Calculated properties

crystal; space group; system; functional; remark; result
Ta3Nb3GaPt; R3; 1 + 1 superlattice; DFT-PBEsol; -; energy of formation -0.30 eV per atom
Pd4Ag2ZnHg; Pmma; 2 + 2 superlattice; DFT-r2SCAN; -; "density 11.82 g/cm³; mean distance to the nearest neighbour 2.674 Å; lattice constant a 4.281 Å; lattice constant b 6.937 Å; lattice constant c 8.586 Å; mean distance from Zn to its 8 nearest neighbours 2.645 Å"
Co3Al; Fm-3m; -; DFT-PBEsol; -; volume 11.1 Å³ per atom
Cd2SiGeN4; I-4; 3 + 3 superlattice; LAK; -; volume 12.9 Å³ per atom
Na2RhSbSe4; P2/m; 1 + 1 superlattice; DFT-r2SCAN; -; "density 5.276 g/cm³; mean distance to the nearest neighbour 2.717 Å; lattice constant a 6.778 Å; lattice constant b 3.929 Å; lattice constant c 7.293 Å; β of the conventional cell 108.1 °"
Nb4Se3S3; Pm; 1 + 1 superlattice; HSEsol+SOC; doubtful: the cell's symmetry or starting geometry may have kept it from a lower structure; density of states within about 0.4 eV of the Fermi level 0.341 states/eV per atom
ZnSnO3; -; nanosheet, two layers, turned 180°, O over a deeper O; r2SCAN+rVV10; -; theoretical band gap 0.00 eV
beta-MoGe2; I4/mmm; -; PET-MAD-S 1.6 (machine-learned potential); -; energy of formation -0.09 eV per atom